Q: What does r²SCAN give for BaPt2Ga3 [Cmcm]?
A: The atomic volume is 20.0 Å³/atom.

Task: estimate the r2SCAN+U+rVV10 result for a LaBi₃Ni₄O₁₂(001) slab [P1] (remark: may be polar).
Answer: surface energy γ 1.18 J m⁻²